Calculated properties

1. triclinic Y6As2SbBi3 [No. 2], La incorporated on the Y sublattice (La_Y) (next to 3 As and 3 Bi), 1 in every 18 substituted: HSE substitution energy E_sub -0.1 eV
2. tetragonal indium aluminum phosphide (InAl4P5) [No. 119], Ge incorporated on the In sublattice (Ge_In), 1 in every 5 substituted: PET-OMat-S+D3(BJ) (machine-learned potential) substitution energy E_sub 0.4 eV
3. B2 ruthenium monoaluminide, Lu incorporated on the Ru sublattice (Lu_Ru), 1 in every 16 substituted: r²SCAN substitution energy E_sub 1.0 eV
4. ilmenite-type nickel titanium trioxide, Fe incorporated on the Ti sublattice (Fe_Ti), 1 in every 8 substituted: GAM (remark: not the ground state; doubtful: it includes the strain energy of another functional's geometry) substitution energy E_sub 5.7 eV
5. rhombohedral Al7P2AsSb4 [No. 160], Sn incorporated on the Sb sublattice (Sn_Sb) (site 1 of 4), 1 in every 16 substituted: rev-vdW-DF2 (remark: doubtful: it includes the strain energy of another functional's geometry) substitution energy E_sub 0.9 eV
6. monoclinic AgNCO [No. 11], Ni incorporated on the Ag sublattice (Ni_Ag), 1 in every 8 substituted: rev-vdW-DF2 substitution energy E_sub 0.5 eV
7. orthorhombic Hf2TiGeO8 [No. 65], Si incorporated on the Ge sublattice (Si_Ge), 1 in every 4 substituted: optPBE-vdW (remark: doubtful: it includes the strain energy of another functional's geometry) substitution energy E_sub -2.5 eV
8. orthorhombic Ga2GeO5 [No. 58], Se incorporated on the O sublattice (Se_O) (site 2 of 4), 1 in every 20 substituted: r2SCAN+rVV10 substitution energy E_sub 3.9 eV
9. triclinic In4As3Sb [No. 1], Sn incorporated on the Sb sublattice (Sn_Sb), 1 in every 4 substituted: MS0 (remark: doubtful: it includes the strain energy of another functional's geometry) substitution energy E_sub 0.9 eV
10. cubic lanthanum sesquioxide, Eu incorporated on the La sublattice (Eu_La) (site 1 of 2), 1 in every 16 substituted: r²SCAN (remark: doubtful: it includes the strain energy of another functional's geometry) substitution energy E_sub 1.4 eV
11. tetragonal yttrium dicarbide, Hf incorporated on the Y sublattice (Hf_Y), 1 in every 8 substituted: r²SCAN substitution energy E_sub 1.2 eV
12. cubic beryllium zinc telluride (Be3ZnTe4) [No. 215], S incorporated on the Te sublattice (S_Te), 1 in every 32 substituted: r2SCAN+SOC (remark: doubtful: it includes the strain energy of another functional's geometry) substitution energy E_sub -0.8 eV
13. trigonal intermetallic Ti3Mn8Al [No. 156], Zr incorporated on the Ti sublattice (Zr_Ti) (next to 3 Al, 12 Mn and 1 Ti), 1 in every 9 substituted: r²SCAN substitution energy E_sub 0.4 eV
14. tetragonal hafnium zirconium titanium nitride (Hf2ZrTiN4) [No. 123], Pb incorporated on the Zr sublattice (Pb_Zr), 1 in every 4 substituted: r2SCAN+SOC (remark: doubtful: it includes the strain energy of another functional's geometry) substitution energy E_sub 8.3 eV
15. chalcopyrite silver gallium ditelluride, Au incorporated on the Ag sublattice (Au_Ag), 1 in every 8 substituted: LDA (remark: doubtful: it includes the strain energy of another functional's geometry) substitution energy E_sub 0.2 eV
16. tetragonal intermetallic Mg12AuIn3 [No. 123], Cd incorporated on the In sublattice (Cd_In) (site 1 of 2), 1 in every 6 substituted: GGA-PBEsol substitution energy E_sub 0.2 eV
17. B1 indium mononitride, Ga incorporated on the In sublattice (Ga_In), 1 in every 16 substituted: HSE substitution energy E_sub -0.2 eV
18. monoclinic Hf5C3Sn2 [No. 12], P incorporated on the C sublattice (P_C) (site 2 of 2), 1 in every 9 substituted: r²SCAN (remark: doubtful) substitution energy E_sub 0.7 eV
19. hexagonal titanium antimonide (Ti5Sb3) [No. 193], W incorporated on the Ti sublattice (W_Ti) (8-fold site), 1 in every 20 substituted: GGA-PBEsol substitution energy E_sub 1.9 eV
20. wolframite-type scandium orthoniobate, As incorporated on the Sc sublattice (As_Sc), 1 in every 4 substituted: TM (remark: doubtful: it includes the strain energy of another functional's geometry) substitution energy E_sub 7.1 eV
21. AuCuSn2 [P-1], Sb substituting for Sn (site 3 of 3), 1 in 12: PET-OMat-S (machine-learned potential) (remark: doubtful) substitution energy E_sub 0.3 eV
22. trigonal magnesium cadmium sulfide (MgCd7S8) [No. 156], Ag incorporated on the Cd sublattice (Ag_Cd) (site 2 of 3), 1 in every 14 substituted: MACE-MPA-0 (machine-learned potential) substitution energy E_sub 1.4 eV
23. CaV2O6 [C2/m], In substituting for V, 1 in 6: HSE (remark: doubtful: it includes the strain energy of another functional's geometry) substitution energy E_sub 8.4 eV
24. cubic vanadium tin germanide (V6SnGe) [No. 200], Zn incorporated on the Ge sublattice (Zn_Ge), 1 in every 4 substituted: HSE substitution energy E_sub 2.2 eV